Calculations on tetragonal rubidium niobate [P4mm] with r2SCAN yield a net magnetic moment μ of 0.00 μB/atom.